Computed values

r2SCAN meta-GGA run on Fr2CuAgTiS4 (space group C222), -1% uniaxial strain along [010] finished: maximum distance from S to its first-shell neighbors = 2.586 Å
HSE06 hybrid DFT run on Ba2SrCaS4 (space group No. 10), +2.25% axial strain in the [100] direction finished: maximum distance from S to its first-shell neighbors = 3.201 Å, mean transverse normal strain = -0.580 %
r2SCAN meta-GGA run on alpha-magnesium sulfate, at a pressure of 5 GPa finished: maximum distance from S to its first-shell neighbors = 1.491 Å, change in cell volume = -5.688 %
r2SCAN meta-GGA run on In2TeS (space group No. 31), -1% axial strain in the [001] direction finished: maximum distance from S to its first-shell neighbors = 2.601 Å, mean transverse normal strain = 0.774 %
r²SCAN+D3(BJ) run on InGaS2Se (space group No. 36), -0.75% axial strain in the [010] direction finished: maximum distance from S to its first-shell neighbors = 2.709 Å, mean transverse normal strain = 0.088 %
r2SCAN meta-GGA run on Sc2SSe2 (space group No. 71), (001) biaxial strain, ε = +1.5% finished: maximum distance from S to its first-shell neighbors = 2.617 Å, (001) out-of-plane strain = -0.909 %
HSE06+D3 run on C3S2 (space group Cmce), at 1 GPa finished: maximum distance from S to its first-shell neighbors = 1.541 Å, change in cell volume = -12.88 %
r2SCAN meta-GGA run on InAsS (space group No. 11), +0.8% axial strain in the [100] direction finished: maximum distance from S to its first-shell neighbors = 2.968 Å
HSE06 hybrid DFT run on chalcostibite CuSbS2 (space group Pnma), +2.4% uniaxial strain along [100] finished: maximum distance from S to its first-shell neighbors = 2.432 Å, mean transverse normal strain = -0.417 %
HSE06 hybrid DFT run on RaS2 (space group No. 15), (001) biaxial strain, ε = -1.6% finished: maximum distance from S to its first-shell neighbors = 2.105 Å, (001) out-of-plane strain = 1.500 %
r²SCAN+D3(BJ) run on Nb2TiSnS8 (space group No. 2), -1.5% axial strain in the [001] direction finished: maximum distance from S to its first-shell neighbors = 2.561 Å, mean transverse normal strain = 0.280 %
HSE06 hybrid DFT run on Au2ZnSiS4 (space group No. 31), (001) biaxial strain, ε = -3.6% finished: maximum distance from S to its first-shell neighbors = 2.483 Å